Computed values

| Compound | Symmetry | System | Method | Remark | Result |
|---|---|---|---|---|---|
| Fe4CoPt2Ni | R3m, rhombohedral | - | DFT (LDA) | - | D(E) averaged from about 0.2 eV below to about 0.2 eV above EF 1.029 states/eV per atom; spin polarisation of the electronic states near the Fermi level -59.32 %; largest local spin magnetic moment μ_spin 2.781 μ_B |
| GaAl6As7 | R3m, rhombohedral | - | PET-MAD-S 1.6 (machine-learned potential) | - | arithmetic mean of the Voigt and Reuss shear moduli 39.96 GPa; isotropic Young's modulus in the Voigt–Reuss–Hill (VRH) scheme 100.2 GPa |
| Ba2LaCu3O7 | Pmmm | +1.6% biaxial strain in the (001) plane | DFT-PBEsol | - | atomic volume 13.7 A^3/atom |
| WMo2Ni2 | C2/m, monoclinic | +2% strain applied along the [100] axis | DFT-PBE | - | D(E) averaged from about 0.2 eV below to about 0.2 eV above EF 0.755 states/eV per atom; energy difference ΔE with respect to the unstrained lattice 5.145 meV atom⁻¹; tension-positive uniaxial stress 5.742 GPa |
| TiSiC2 | Cm, monoclinic | under biaxial strain of +1.2% in the (001) plane | DFT-PBE | - | directionally averaged hole effective mass (harmonic mean) 0.909 mₑ; energy difference ΔE with respect to the unstrained lattice 3.513 meV atom⁻¹; average in-plane stress (tensile positive) 3.921 GPa |
| ZrSiC2 | P3m1 | - | DFT-PBE | without LO-TO splitting | highest phonon wavenumber at q = 0 (without LO–TO splitting) 792 1/cm |
| ZrNbNi2 | Pm, monoclinic | -3.6% strain along [010], no Poisson relaxation | DFT (LDA) | - | D(E) averaged from about 0.2 eV below to about 0.2 eV above EF 1.100 states/eV per atom; average Fermi velocity 2.042 10⁵ m/s |
| BaHgF2Cl2 | R-3m, rhombohedral | - | HSE06@PBE | - | theoretical bandgap energy 4.52 eV |
| KBiCl4 | - | ultrathin sheet | DFT-r2SCAN | - | electron affinity 4.58 eV |
| Pb3Si3N8 | P-6 | - | PET-OMat-S (machine-learned potential) | - | arithmetic mean of the Voigt and Reuss shear moduli 51.30 GPa; isotropic Young's modulus in the Voigt–Reuss–Hill (VRH) scheme 131.1 GPa; second-order elastic constant C11 163.6 GPa; second-order elastic constant C12 85.99 GPa; second-order elastic constant C13 30.59 GPa; second-order elastic constant C33 267.4 GPa |
| lead scandium niobate | Amm2, orthorhombic | keeping the Pb2InNbO6 lattice | DFT-PBEsol | - | arithmetic mean of the Voigt and Reuss shear moduli 33.37 GPa; isotropic Young's modulus in the Voigt–Reuss–Hill (VRH) scheme 87.54 GPa |
| ordered Na0.5Li0.5TaO3 | R32, rhombohedral | - | DFT-r2SCAN | doubtful | electron effective mass 0.61 mₑ |
| Al2ScN3 | P3m1, trigonal | +4.5% strain applied along the [1-100] axis | DFT-r2SCAN | - | low-frequency dielectric constant 10.6 |
| CaGa2ZrO6 | R32, rhombohedral | - | MACE-MPA-0 (machine-learned potential) | without LO-TO splitting | highest phonon wavenumber at q = 0 (without LO–TO splitting) 698 1/cm |
| InGaScAlO6 | Cm, monoclinic | - | DFT-PBE | - | atomic volume 12.2 A^3/atom |
| B2NP | Ima2, orthorhombic | - | PET-MAD-S 1.6 (machine-learned potential) | - | atomic volume 8.9 A^3/atom |